Computed values

Zr atom inserted into amorphous Ru50Ta50, largest interstitial voids as initial sites, relaxed, arithmetic mean over sites; RPBE on r2SCAN geometries (remark: not checked against measurements; a learned potential made the glass); solution energy with respect to elemental bulk Zr 0.36 eV
isolated Ga⁰–Cd⁰ atom pair, b = 0 trajectory on the lowest electronic state found, as a function of relative translational energy; scalar-relativistic LDA (remark: not checked against measurements); closest-approach distance at 1 eV 2.030 Å; closest-approach distance at 3 eV 1.864 Å; closest-approach distance at 10 eV 1.621 Å; closest-approach distance at 30 eV 1.376 Å; closest-approach distance at 100 eV 1.111 Å; closest-approach distance at 300 eV 0.874 Å
3C-SiC (F-43m), Co_Si, lowest formation energy configuration for each q; HSE06 hybrid DFT (remark: the spin is unsure; not checked against measurements); ε(0/-1) − E_VBM at ΔV/V = -1.5% (hydrostatic) 1.367 eV; ε(0/-1) − E_VBM at ΔV/V = +1.5% (hydrostatic) 1.255 eV; E_v-referenced 0/-1 charge-state transition energy at -2% biaxial strain in the (001) plane, most favourable orientation 1.460 eV; E_v-referenced 0/-1 charge-state transition energy at +2% biaxial strain in the (001) plane, most favourable orientation 1.112 eV; CTL (0/-1) from the valence band edge at -1% strain, [110] uniaxial loading, most favourable orientation 1.301 eV
amorphous oxide of In and Zn in the atomic ratio 2:1, O atom (bonded to 4 In; 3.08 Å from the defect) at an O vacancy (charge +2; the missing O was bonded to 3 In; nearest metals In at 2.2 Å, In at 2.4 Å, In at 2.6 Å, In at 3.2 Å and Zn at 3.3 Å); LAK on r2SCAN geometries (remark: such values missed their lab check; a learned potential made the glass); ¹⁷O quadrupolar coupling constant C_Q -2.46 MHz